DFT results

Compound	Space group	Theory	Result
K2PdCl4F2	I4/mmm	r2SCAN	magnitude of CQ(Cl) 50.3 MHz; frequency of the uppermost Cl NQR line 25.2 MHz; electric field gradient (EFG) Vzz at fluorine nuclei 22.4 ×10²¹ V/m²; (Vxx − Vyy)/Vzz at the F site 0.00
ZrVZn₄	F-43m	r2SCAN	interband contribution to ε2 at 3 eV 16; interband contribution to ε2 at 5 eV 8.3
Sc₂MnCo₂	Immm	r2SCAN	ρλ along the worst axis 21.3 ×10⁻¹⁶ Ω m²; degree of transport spin polarisation 45 %
InSn2Te4	I-42d	r2SCAN+rVV10	plasma frequency ωp 2.51 eV; rms Fermi velocity ⟨v_F²⟩^(1/2) 5.36 ×10⁵ m/s; figure of merit ρ0λ 43.6 ×10⁻¹⁶ Ω m²; lowest plasma frequency ωp 2.27 eV; highest plasma frequency ωp in any direction 2.62 eV; best-axis ρλ 41.6 ×10⁻¹⁶ Ω m²
Sc₂Ni₂Sn	Immm	r2SCAN	elastic stiffness C11 190 GPa; elastic stiffness C12 110 GPa; elastic stiffness C13 83.8 GPa; elastic stiffness C22 173 GPa; elastic stiffness C23 82.9 GPa; elastic stiffness C33 136 GPa
BaLa₂F₈	C2/m	r2SCAN	n(Ba 5p) per atom summed over filled states 5.9; centre of gravity of the occupied Ba 5p states with respect to the top of the valence band -8.57 eV; n(La 5d) per atom summed over filled states 0.9; centre of gravity of the occupied La 5d states with respect to the top of the valence band -1.93 eV; n(La 4f) per atom summed over filled states 0.2; centre of gravity of the occupied La 4f states with respect to the top of the valence band -1.15 eV
Ba₅B₄TeO₁₄	P4/mnc	r2SCAN	bulk elastic modulus 77 GPa
Sr₄BiO₇	P2₁	r2SCAN shifted to the HSE06 gap	long-wavelength refractive index 1.95; electronic dielectric constant 3.79; n at 589 nm 2.07; long-wavelength birefringence 0.098; birefringence Δn at 589 nm 0.181; photon energy hν at the 1 per micron onset of direct absorption 2.48 eV
TiNbPt14	P4/mmm	r2SCAN	Fermi-level DOS projected onto Ti 3d orbitals (per eV per Ti atom) 0.54; Fermi-level DOS projected onto Nb 4d orbitals (per eV per Nb atom) 0.36; Fermi-level DOS projected onto Pt 5d orbitals (per eV per Pt atom) 0.88
La2Pd4Al3	Cmce	r2SCAN	⟨q_Bader⟩(La) 1.45 e; ⟨q_Bader⟩(Pd) -1.66 e; ⟨q_Bader⟩(Al) 1.25 e
TaRuGe	P-6m2	r2SCAN	formation energy per atom -0.36 eV atom⁻¹
AcCoNbO6	C2	HSE06	calculated E_gap 3.07 eV
ordered Na₀.₅Li₀.₅GaSi₂O₆	C2	r2SCAN	energy above the hull (EAH) 10 meV/atom; cohesive energy (E_coh) 5.75 eV atom⁻¹; D_calc 3.81 g/cc
Cs₃PtO₂	Pnnm	r2SCAN+rVV10	net magnetization 0.00 μB/atom
RbCeMgTe₃	Cmcm	r2SCAN+rVV10	n(Rb 4p) per atom summed over filled states 6.0; centre of gravity of the occupied Rb 4p states with respect to the top of the valence band -11.56 eV; n(Ce 5d) per atom summed over filled states 1.8; n(Ce 4f) per atom summed over filled states 1.3; centre of gravity of the occupied Ce 4f states with respect to the top of the valence band -0.16 eV; n(Te 5s) per atom summed over filled states 1.8
Rh₅In₇	I4mm	r2SCAN	interband contribution to ε2 at 3 eV 9.2; interband contribution to ε2 at 5 eV 7.5